{"compound": "AgAu2Bi2Ni3", "space_group": "Amm2, orthorhombic", "method": "r2SCAN meta-GGA", "D(E) averaged from about 0.2 eV below to about 0.2 eV above EF [states/eV per atom]": 0.536}
{"compound": "Au4In", "space_group": "I4/m, tetragonal", "method": "HISS+SOC", "D(E) averaged from about 0.2 eV below to about 0.2 eV above EF [states/eV per atom]": 0.235}
{"compound": "rhombohedral P", "system": "-0.5% uniaxial strain along [1-100]", "method": "HSE06+D3(BJ)", "D(E) averaged from about 0.2 eV below to about 0.2 eV above EF [states/eV per atom]": 0.116}
{"compound": "Ni4W", "space_group": "I4/m, tetragonal", "method": "DFT-LDA", "D(E) averaged from about 0.2 eV below to about 0.2 eV above EF [states/eV per atom]": 0.917}
{"compound": "ordered Lu2Sn0.5Si0.5S", "space_group": "I-4m2, tetragonal", "method": "HSE06 hybrid DFT", "D(E) averaged from about 0.2 eV below to about 0.2 eV above EF [states/eV per atom]": 0.120}
{"compound": "C5Nb2Ta2V", "space_group": "R3m, rhombohedral", "system": "-0.75% biaxial strain in the (0001) plane", "method": "vdW-DF-C09", "D(E) averaged from about 0.2 eV below to about 0.2 eV above EF [states/eV per atom]": 0.390}
{"compound": "AlCu6Sn", "space_group": "P-6m2, hexagonal", "system": "on the lattice of Cu6InSn", "method": "GGA-PBEsol", "D(E) averaged from about 0.2 eV below to about 0.2 eV above EF [states/eV per atom]": 0.324}
{"compound": "BaCa4Sr4", "space_group": "I4/mmm, tetragonal", "method": "HSE12s", "D(E) averaged from about 0.2 eV below to about 0.2 eV above EF [states/eV per atom]": 1.051}
{"compound": "Pt3W", "space_group": "P4/mmm, tetragonal", "system": "on the lattice of WNi3", "method": "r2SCAN meta-GGA", "D(E) averaged from about 0.2 eV below to about 0.2 eV above EF [states/eV per atom]": 0.521, "mean Fermi speed [10⁵ m/s]": 6.758}
{"compound": "Ni3S4Zn", "space_group": "P-43m, cubic", "method": "r2SCAN meta-GGA", "D(E) averaged from about 0.2 eV below to about 0.2 eV above EF [states/eV per atom]": 0.819}
{"compound": "Au6InSb", "space_group": "I4/mmm, tetragonal", "method": "r2SCAN meta-GGA", "D(E) averaged from about 0.2 eV below to about 0.2 eV above EF [states/eV per atom]": 0.297, "isotropic shear modulus μ (Hill approximation) [GPa]": 20.77, "aggregate Young's modulus Y (VRH) [GPa]": 58.74, "elastic tensor component C11 [GPa]": 141.2, "elastic tensor component C12 [GPa]": 75.99, "elastic tensor component C13 [GPa]": 102.3}
{"compound": "MoReS4", "system": "two-dimensional (2D) nanosheet", "method": "GGA-PBEsol", "D(E) averaged from about 0.2 eV below to about 0.2 eV above EF [states/eV per atom]": 0.503}
{"compound": "InMgRu", "space_group": "Amm2, orthorhombic", "method": "HISS", "D(E) averaged from about 0.2 eV below to about 0.2 eV above EF [states/eV per atom]": 0.283}
{"compound": "Au5Cr3", "space_group": "Cmmm, orthorhombic", "system": "+3% biaxial strain in the (001) plane", "method": "vdW-DF2", "remark": "not the ground state", "D(E) averaged from about 0.2 eV below to about 0.2 eV above EF [states/eV per atom]": 0.869, "spin polarisation near the Fermi level [%]": 38.32, "maximum site-projected spin moment [μB]": 3.613}
{"compound": "In2Al2NAs3", "space_group": "Amm2", "system": "+4.5% shear strain between [100] and [001]", "method": "HSE06 hybrid DFT", "remark": "doubtful: the average over energy may be far from the value at the Fermi level itself, and can even change the other way", "D(E) averaged from about 0.2 eV below to about 0.2 eV above EF [states/eV per atom]": 0.060}
{"compound": "CuGaMgPt", "space_group": "F-43m, cubic", "method": "GGA-PBEsol", "D(E) averaged from about 0.2 eV below to about 0.2 eV above EF [states/eV per atom]": 0.299, "mean Fermi speed [10⁵ m/s]": 10.65, "isotropic shear modulus μ (Hill approximation) [GPa]": 28.22, "aggregate Young's modulus Y (VRH) [GPa]": 79.12, "elastic tensor component C11 [GPa]": 141.2, "elastic tensor component C12 [GPa]": 130.7}